[r2SCAN+D4] Bi1 Te1(0001) slab (space group #164): E_vac − EF = 4.58 eV